DFT results

compound & case & method & result \\
\hline
gaseous GaBr3(AsH3) & - & PBE0-D3(BJ) & coordination bond length Ga-Br, central atom to ligand 2.291 angstrom; coordination bond length Ga-As, central atom to ligand 2.591 angstrom; IAO atomic charge at the Ga centre 0.47 e; Bader charge of the central Ga atom 1.38 e \\
gaseous GaBr3(py)⁻ & doublet, anion of: tribromo(pyridine)gallium & ωB97X-D3(BJ) & Ga(center)–Br(ligand) distance 2.341 angstrom; r(Ga-N) 1.903 angstrom; Br-Ga-Br bond angle (min.) 108 °; ∠(Br–Ga–Br)_max 111 °; θ_min(Br–Ga–N) 108 °; largest bromine–gallium–nitrogen bond angle 110 ° \\
gaseous GaBr⁺ & doublet, cation of: gallium monobromide & ωB97X-D3(BJ) & r(Ga-Br) 2.234 angstrom \\
gaseous GaBr3(OMe2) & name: tribromo(dimethyl ether)gallium & ωB97X-D3(BJ) & Ga(center)–Br(ligand) distance 2.285 angstrom; r(Ga-O) 2.037 angstrom; Br-Ga-Br bond angle (min.) 116 °; ∠(Br–Ga–Br)_max 117 °; θ_min(Br–Ga–O) 99 °; largest bromine–gallium–oxygen bond angle 102 ° \\
gaseous GaBr3(NHMe2) & name: tribromo(dimethylamine)gallium & ωB97X-D3(BJ) & Ga(center)–Br(ligand) distance 2.297 angstrom; r(Ga-N) 2.050 angstrom; Br-Ga-Br bond angle (min.) 115 °; ∠(Br–Ga–Br)_max 116 °; Br-Ga-N bond angle 102 ° \\